r2SCAN meta-GGA predicts that NiRu2W in I4/mmm (remark: without LO-TO splitting) has a highest zone-center phonon frequency of 217 cm-1.

GGA-PBEsol gives Cu2SiSr in P6_3/mmc (fixed CaCu2Si cell) a density of states within about 0.2 eV of the Fermi level of 0.338 states/eV per atom.

HSE06 hybrid DFT predicts that BrClH2O2PbSr in Cm (uniaxial strain ∥ [100]: +2%) has a computed band gap of 4.37 eV.

r2SCAN meta-GGA gives CrSi2 in I4/mmm a lowest optical phonon at the zone centre (negative if imaginary) of 321.4 cm⁻¹.

SCAN+rVV10 gives PS2 in C2/m a volume of 19.3 Å³/atom.

GGA-PBEsol gives CdHgS3Te2Zn3 in Cm (remark: doubtful: the gap is so narrow that the bands may be inverted) a mean electron effective mass of 0.07 m_e.

GGA-PBEsol predicts that AlGa2N4Y in Pmm2 has a lowest optical phonon at the zone centre (negative if imaginary) of 118.5 cm⁻¹, a mean electronic relative permittivity of 6.419 and a long-wavelength refractive index (mean over directions) of 2.534.

GGA-PBEsol gives N2O3Sc4 in C2/m (remark: doubtful) a mean electron effective mass of 1.29 m_e.

rev-vdW-DF2 predicts that ordered YAs0.25Sb0.75 in Cmmm has a density of states within about 0.4 eV of the Fermi level of 0.164 states/eV per atom.

GGA-PBEsol predicts that Al3FeMn5 in Fmm2 has a mean distance from Fe to its 8 nearest neighbours of 2.416 Å.

PET-MAD-S 1.6 (machine-learned potential) gives HfCu3S4 in P-43m a volume of 21.2 Å³/atom.

DD-RSH-CAM gives S6SnTiZr in Cm (-1.6% (001) biaxial strain) a computed band gap of 1.33 eV.